Br-covered Si(100) at 8.5 Br atoms/nm², starting from the clean p(2×2) buckled-dimer surface, removal of one surface atom as SiBr4(g), 1.18 nm² surface cell; HSE06//r2SCAN+rVV10 (remark: not checked against measurements; a rebuilt layer, which a real surface needn't reach; an upper bound); energy required for removal at the least strongly held site found, any ligands being taken from the surface 1.09 eV